Simulation summary

formula; symmetry; system; method; remark; result
InAl2As2Sb; P3m1, #156; -; PET-OMat-S (machine-learned potential); without LO-TO splitting; ω_max(Γ) 349 cm-1
VReS4; -; 2D sheet, +2% in-plane biaxial strain; DFT (r2SCAN); -; E_vac − E_CBM 4.89 eV